Calculated properties

[HSE06] cubic BCo6Sn2 [#225], (111) facet, 17.2 Å thick film: computed E_gap = 0.00 eV
[r2SCAN] Zr3HfO8 [Pmm2], N substituting for O (site 1 of 6), 6.25% N: total magnetic moment per cell = 1 μB, maximum local spin moment = 0.557 μB
[HSE06] wolframite-type GaO4Ta, (001) facet, 12.4 Å thick film: electron affinity (EA) = 3.30 eV
[vdW-DF-cx] CaAgAsO4 [I-4], K substituting for Ca, 1 in 4: total magnetic moment per cell = 0.991 μB, maximum local spin moment = 0.381 μB
[HSE06] trigonal Bi5GePt3 [#157], (10-10) facet, 5.7 Å thick film (remark: doubtful: it includes the strain energy of another functional's geometry): surface formation energy = 0.66 J/m²
[HSE06] monoclinic In8SSe3 [#8]: computed E_gap = 0.00 eV
[PBEsol] tetragonal Mg2Pd3Y [#123]: density of states within about 0.4 eV of the Fermi energy = 0.428 states/eV per atom
[r2SCAN+D3(BJ)-ATM] hexagonal N2RaTh [#194], neutral Ar in an interstitial position (Ar_i), supercell of 32 atoms: computed widest gap in the density of states around E_F = 0.963 eV, computed energy of the lowest unoccupied state relative to the highest occupied state = 0.963 eV
[r2SCAN+rVV10] Pd2Te2SeS [P21], neutral Pd vacancy (site 1 of 2), 24-atom cell: computed energy of the lowest unoccupied state relative to the highest occupied state = 0.000 eV
[HSE12] Hf4ZrC2N3 [C2/m], (100) surface, 18.6 Å film: density of states within about 0.2 eV of the Fermi energy = 0.160 states/eV per atom
[LDA] cubic N2Pt [#205], Ta-for-Pt substitution (TaPt), substituted fraction x = 1/8: computed widest gap in the density of states around E_F = 0.424 eV, computed energy of the lowest unoccupied state relative to the highest occupied state = 0.000 eV
[HSEsol] CsBi2F7, (100) film, about 7 Å thick (on the ordered crystal's own axes), with Br for the outermost F: computed smallest valence-to-conduction band gap at the same k-point = 4.393 eV
[HSE06] rhombohedral AuPd2Pt [#166]: density of states within about 0.2 eV of the Fermi energy = 0.861 states/eV per atom, Fermi-surface average of v_F = 4.384 10⁵ m/s
[HSE06] orthorhombic As2Fr2Ge [#72]: computed E_gap = 1.26 eV
[r2SCAN+D4] tetragonal CdSeTe2Zn2 [#119], (100) facet, 8.6 Å thick film: surface formation energy = 0.37 J/m²
[optB88-vdW] monoclinic BaCa3Sn4Zn4 [#12]: density of states within about 0.4 eV of the Fermi energy = 0.244 states/eV per atom
[HSE06] trigonal Au2CuNi3Sn6 [#162], (10-10) facet, 6.1 Å thick film: electron work function = 4.31 eV
[rev-vdW-DF2] monoclinic Sn5Te6 [#12], Sb-for-Sn substitution (SbSn) (site 1 of 3), substituted fraction x = 1/15: ΔE_sub = 0.25 eV
[HSE06] VRh3Ga2 [P4/mmm]: computed E_gap = 0.00 eV
[r2SCAN] tetragonal GeMoSi [#129], (100) facet, 6.8 Å thick film: mean nearest-neighbour (NN) spacing = 2.507 angstrom, slab thickness between the outermost nuclei = 5.215 angstrom, minimum atomic pair distance r_min = 2.422 angstrom
[HSE06] monoclinic Br14Cs6Li9S [#8]: cell length a = 15.61 angstrom, unit-cell edge length b = 13.54 angstrom, length of lattice vector c = 10.07 angstrom
[LDA] orthorhombic CCuNSe [#36]: computed E_gap = 1.72 eV
[PBEsol] Ra2Sr4NiPdO10 [C2/m]: volumetric mass density = 7.002 g/cm³, mean nearest-neighbour (NN) spacing = 2.179 angstrom, cell length a = 7.106 angstrom, unit-cell edge length b = 11.54 angstrom, length of lattice vector c = 7.108 angstrom, ∠(a, c) of the conventional cell = 113.4 degrees
[HSE06] tetragonal Cs2HgSnTe4 [#121], (100) facet, 13.5 Å thick film: computed smallest valence-to-conduction band gap at the same k-point = 1.818 eV